With rev-vdW-DF2, we obtain for a single hafnium atom substituted into the tungsten lattice 4.4 Å beneath the (110) face a h_Hf above the clean-surface top atomic plane of -4.41 Å, a shift of Hf from its lattice site of 0.01 Å, a shortest Hf–W distance of 2.78 Å, a net charge on hafnium (Bader partitioning) of 1.11 e and a maximum host-atom displacement Δr_max of 0.05 Å.

With r2SCAN+rVV10, we obtain for the reaction Hf(NMe2)4 → Hf(NMe2)3* + NMe2* (Hf(NMe2)4 = tetrakis(dimethylamido)hafnium) on bare TiSi₂ (C54) (001) (1.57 nm² cell) (remark: the slab has a lower form) a dTS(Hf–N) of the bond cleaved in the reaction of 3.11 Å and a lower bound on the magnitude of the imaginary vibrational frequency at the transition state of 64 cm-1.

Calculations on the removal of one hydrogen atom from an isolated BHI₂ molecule to leave BI₂ with CCSD(T)//ωB97X-D3(BJ) (remark: not checked against measurements) yield a BDE(0 K) of 4.28 eV.

Calculations on hydroxylated anatase TiO₂ (001) (4.7 terminal OH nm⁻²) loaded with 6.2 HF nm⁻² (1.28 nm² cell) with r2SCAN+rVV10 (remark: a rebuilt layer, which a real surface needn't reach) yield a vacuum level offset between the modified and unmodified surfaces (modified minus unmodified), referenced to the bulk-like region of the slab of -0.49 eV.

With CCSD(T)//ωB97X-D3(BJ), we obtain for the gas-phase dissociative electron attachment e⁻ + AlH2(NEtMe) → AlH2⁻ + NEtMe (remark: not checked against measurements) a 0 K thermochemical threshold energy of 2.99 eV.

With HSE06, we obtain for the V_N–Mg_Si complex in β-silicon nitride in P6₃/m (charge -2, spin 1/2, on the N site with 3 Si at a mean 1.73 Å, about Cs symmetry, nucleus: N with 3 Si at 1.72 to 1.78 Å, 4.5 Å from the atom with the most spin) a ¹⁴N HFC principal value Aii (lowest in magnitude) of 33.0 MHz, a ¹⁴N principal hyperfine coupling constant (middle by magnitude) of 33.4 MHz, a largest-magnitude principal component of the nitrogen-14 hyperfine interaction of 44.9 MHz and a core spin-polarisation contribution to the ¹⁴N Fermi contact term of -3.26 MHz.

With HSE06 ΔSCF on r2SCAN+rVV10 geometries, we obtain for a surface Hf atom (bonded to 6 O, and to O of the adsorbate; 1.6 Å below the adsorbate-free surface's top heavy atom) beside the adsorbed product of the step O-Hf(NEtMe)3* + H2O → O-Hf(NEtMe)2(OH)* + HNEtMe (earlier: Hf(NEtMe)4 binds at O-H and loses NEtMe as HNEtMe) on hydroxylated monoclinic HfO₂ (1̄11) facet with 2.3 terminal OH and 2.3 μ-OH groups per nm² (coverage 0.76 per nm²) (remark: its lab check passed, but had no case like this; its calibration, in a metal, may not carry over; the product may have lower forms; less sure for a transition metal in a compound) a binding energy Eb of the hafnium 4f7/2 level with respect to the vacuum level of the surface without adsorbates (calibrated to one measured line) of 21.47 eV.

Calculations on the reaction [C5H9O2]* + Hf(NMe2)4 → NMe2* + [C5H9O2]Hf(NMe2)3* (Hf(NMe2)4 = tetrakis(dimethylamido)hafnium) at a full inhibitor layer of pivalic acid (bound by tBuCOOH → C5H9O2* + ½ H2; 3.4 per nm²) on bare Cu(111) (1.48 nm² cell) with rev-vdW-DF2//r2SCAN+rVV10 (remark: not checked against measurements) yield an energy change of reaction from isolated reactants to adsorbed products of 0.08 eV.

With HSE06, we obtain for Heusler Rh2CuSn in Fm-3m (r2SCAN structure) a ⟨vF⟩ of 8.93 ×10⁵ m/s.

Calculations on decomposition of adsorbed CH₃NH₂ to adsorbed CH₃ and adsorbed NH₂ on Co/Si-terminated CoSi₂(110) with harmonic transition-state theory on rev-vdW-DF2 (remark: this method missed its lab check on barriers) yield a log10(kf/s⁻¹) at 200 °C of -6.5, a log10(kf/s⁻¹) at 300 °C of -3.1, a log10(kf/s⁻¹) at 400 °C of -0.6, a log10 of the reverse reaction rate per site in s⁻¹ at unit coverages and 300 °C of -9.9 and a log₁₀ of the surface reaction probability per collision from the gas phase at 300 °C of -10.0.

With CCSD(T)//PBE0-D3(BJ), we obtain for the gas-phase reaction GeH2Me2 → GeH2Me + Me a bond dissociation enthalpy at 298 K of 331.8 kJ/mol.

With B2GP-PLYP-D3(BJ)//ωB97X-D3(BJ), we obtain for the dissociation of an isolated CHCl molecule into CCl and H⁻ upon capture of a free electron (remark: not checked against measurements; a ground state's spin is unsure) a 0 K thermochemical threshold energy of 2.74 eV.

With r2SCAN, we obtain for the V_O–V_O complex in monoclinic HZO (HfZrO₄) in Pc (polar orthorhombic phase, Hf and Zr in alternate (001) planes, charge -2, on the O site with 2 Hf at 2.04 to 2.13 Å and 1 Zr at 2.17 Å and the O site with 2 Hf at 2.13 to 2.25 Å and 2 Zr at 2.13 to 2.26 Å) (remark: such values missed their lab check) an O 1s binding energy shift relative to defect-free bulk in the initial-state approximation (single atom 3.3 Å from the defect centre) of -0.12 eV, an O 1s binding energy shift relative to defect-free bulk in the initial-state approximation (single atom 3.4 Å from the defect centre) of -0.16 eV, an O 1s binding energy shift relative to defect-free bulk in the initial-state approximation (single atom 3.6 Å from the defect centre) of -0.19 eV, an O 1s binding energy shift relative to defect-free bulk in the initial-state approximation (single atom 3.7 Å from the defect centre) of -0.09 eV, an O 1s binding energy shift relative to defect-free bulk in the initial-state approximation (single atom 4.7 Å from the defect centre) of -0.68 eV and an O 1s binding energy shift relative to defect-free bulk in the initial-state approximation (single atom 5.2 Å from the defect centre) of -0.62 eV.

With ωB97M-V/SMD//B3LYP-D4, we obtain for the aqueous cleavage of the Si-O bond of Si(OH)3-OSiH3 (a cluster model of SiO2) by F⁻ (6 further explicit waters, etchant at 1 mol/L, associative path) (remark: this method missed its lab check; the change with temperature is unreliable) a Gibbs free energy of activation ΔG‡ at 80 °C for the greatest climb from the reactants or any previously reached minimum of 68.7 kJ/mol and a common logarithm of the transition-state theory (TST) rate per bond per second in 1 molar etchant at 80 °C of 2.7.

With r2SCAN, we obtain for a Zn atom (bonded to 4 O; 3.83 Å from the defect) at interstitial H (charge -1; as H on metal; nearest metals Zn at 1.6 Å, In at 2.0 Å, In at 2.4 Å, Zn at 2.8 Å and Ga at 3.7 Å) in amorphous In-Ga-Zn oxide (In:Ga:Zn = 2:1:1) (remark: not checked against measurements; a learned potential made the glass; usually not the lowest form at this charge; includes a lasting rearrangement of the glass; without the cell's charged background, about 0.2 eV higher per unit of positive charge; with the core hole its sign may differ) an initial-state Zn 1s binding energy relative to the average for zinc in the defect-free film of -0.17 eV and a Zn 1s binding energy shift in the initial-state approximation, relative to the same atom without the defect of 0.06 eV.

With rev-vdW-DF2, we obtain for CCHCHCHCO* → CHCHCHC* + CO* on Rh(211) (remark: not checked against measurements) a ΔE of reaction with adsorbates at infinite separation of -0.56 eV.